{"compound": "Sc₃Cu", "space_group": "Cmcm", "method": "DFT (r2SCAN)", "average QTAIM charge of Cu [e]": -2.52}
{"compound": "ordered Sr₀.₅Ca₁.₅Ga", "space_group": "Pmc2₁", "method": "DFT (r2SCAN)", "average QTAIM charge of Sr [e]": 1.20, "average QTAIM charge of Ca [e]": 1.24, "average QTAIM charge of Ga [e]": -2.46}
{"compound": "FrCuVF6", "space_group": "Imma", "method": "r2SCAN+U", "average QTAIM charge of Fr [e]": 0.96, "average QTAIM charge of Cu [e]": 1.44, "average QTAIM charge of V [e]": 2.13, "average QTAIM charge of F [e]": -0.76}
{"compound": "Li₃Mn₂US₆", "space_group": "C2/m", "method": "DFT (r2SCAN)", "average QTAIM charge of Li [e]": 0.90, "average QTAIM charge of Mn [e]": 1.29, "average QTAIM charge of U [e]": 2.17, "average QTAIM charge of S [e]": -1.24}
{"compound": "Ac₃ScP₂N₆", "space_group": "P-3m1", "method": "DFT (r2SCAN)", "average QTAIM charge of Sc [e]": 1.94, "average QTAIM charge of Ac [e]": 2.06, "average QTAIM charge of P [e]": 2.03, "average QTAIM charge of N [e]": -2.03}
{"compound": "La₂Ir₃PdGa₄", "space_group": "P-4m2", "method": "DFT (r2SCAN)", "average QTAIM charge of La [e]": 1.66, "average QTAIM charge of Ir [e]": -1.39, "average QTAIM charge of Pd [e]": -0.63, "average QTAIM charge of Ga [e]": 0.38}
{"compound": "La₁₁Rh₄In₉", "space_group": "Cmmm", "method": "DFT (r2SCAN)", "average QTAIM charge of La [e]": 1.26, "average QTAIM charge of Rh [e]": -1.41, "average QTAIM charge of In [e]": -0.91}
{"compound": "Sc2TaC3", "space_group": "C2/m", "method": "DFT (r2SCAN)", "average QTAIM charge of Sc [e]": 1.73, "average QTAIM charge of Ta [e]": 2.09, "average QTAIM charge of C [e]": -1.85}